Simulation summary

With DFT-HSE06, we obtain for H interstitial defect in amorphous InGaZnO<sub>4</sub>, cooling rate = 3 K/ps (mean over 3 sites with 1 In and 2 Zn nearby) (remark: a learned potential made the glass; probably too shallow; leaves out levels buried in the valence band) a filled H KS level vs. CBM, -1 charge state of -1.97 eV.
Calculations on H interstitial in amorphous Ga<sub>2</sub>O<sub>3</sub> (site-averaged) with HSE06 (relaxed in HSE06) (remark: a learned potential made the glass; probably too shallow; leaves out levels buried in the valence band, so may be too shallow) yield a filled H KS level vs. CBM, -1 charge state of -3.01 eV.
With DFT-HSE06, we obtain for interstitial H in amorphous In-Zn oxide (In:Zn = 1:5) (mean over 5 sites with 3 Zn around the site) (remark: a learned potential made the glass; probably too shallow; leaves out levels buried in the valence band) a filled H KS level vs. CBM, -1 charge state of -1.62 eV.
With DFT-HSE06, we obtain for amorphous indium zinc oxide (In:Zn = 1:2 in atomic ratio) with interstitial hydrogen (mean over 7 sites with 1 In and 1 Zn nearby) (remark: a learned potential made the glass; probably too shallow; leaves out levels buried in the valence band; some of its traps are shallow in r2SCAN, and may ionise in a larger cell) a filled H KS level vs. CBM, -1 charge state of -1.60 eV.
With DFT-HSE06, we obtain for amorphous indium gallium oxide (In:Ga = 2:1 in atomic ratio) with interstitial hydrogen (local coordination 2 In, mean of 13 sites) (remark: a learned potential made the glass; probably too shallow; leaves out levels buried in the valence band) a filled H KS level vs. CBM, -1 charge state of -1.97 eV.
With DFT-HSE06, we obtain for interstitial H in amorphous Ga-Zn oxide (Ga:Zn = 1:5) (mean over sites) (remark: a learned potential made the glass; probably too shallow; leaves out levels buried in the valence band, so may be too shallow) a filled H KS level vs. CBM, -1 charge state of -2.06 eV.
Calculations on H interstitial in amorphous In-Ga-Zn-O (In:Ga:Zn = 4:1:1) (site-averaged) with DD-PBE0 (remark: a learned potential made the glass; leaves out levels buried in the valence band, so may be too shallow) yield a filled H KS level vs. CBM, -1 charge state of -2.48 eV.
Calculations on interstitial H in amorphous Ga-Zn oxide (Ga:Zn = 1:1) (mean over sites) with HISS (remark: a learned potential made the glass; leaves out levels buried in the valence band, so may be too shallow) yield a filled H KS level vs. CBM, -1 charge state of -3.23 eV.
With DFT-HSE06, we obtain for amorphous indium zinc oxide (In:Zn = 1:3 in atomic ratio) with interstitial hydrogen (site-averaged) (remark: a learned potential made the glass; probably too shallow; leaves out levels buried in the valence band, so may be too shallow; some of its traps are shallow in r2SCAN, and may ionise in a larger cell) a filled H KS level vs. CBM, -1 charge state of -1.57 eV.
Calculations on interstitial H in amorphous In2O3 (mean over 3 sites with 1 In around the site) with DFT-HSE06 (remark: a learned potential made the glass; probably too shallow; leaves out levels buried in the valence band) yield a filled H KS level vs. CBM, -1 charge state of -1.65 eV.
With DFT-HSE06, we obtain for H interstitial in amorphous In-Ga-Zn-O (In:Ga:Zn = 10:1:1) (local coordination 2 In, mean of 12 sites) (remark: a learned potential made the glass; probably too shallow; leaves out levels buried in the valence band) a filled H KS level vs. CBM, -1 charge state of -1.60 eV.
With DFT-HSE06, we obtain for H interstitial in amorphous In-Ga-Zn-O (In:Ga:Zn = 1:4:1) (local coordination 1 In, mean of 3 sites) (remark: a learned potential made the glass; probably too shallow; leaves out levels buried in the valence band) a filled H KS level vs. CBM, -1 charge state of -2.27 eV.
Calculations on H interstitial in amorphous In-Ga-Zn-O (In:Ga:Zn = 1:3:6) (site-averaged) with DD-PBE0 (remark: a learned potential made the glass; leaves out levels buried in the valence band, so may be too shallow) yield a filled H KS level vs. CBM, -1 charge state of -3.20 eV.
With DFT-HSE06, we obtain for interstitial H in amorphous In-Ga-Zn oxide (In:Ga:Zn = 2:3:1) (mean over 4 sites with 2 In around the site) (remark: a learned potential made the glass; probably too shallow; leaves out levels buried in the valence band) a filled H KS level vs. CBM, -1 charge state of -2.28 eV.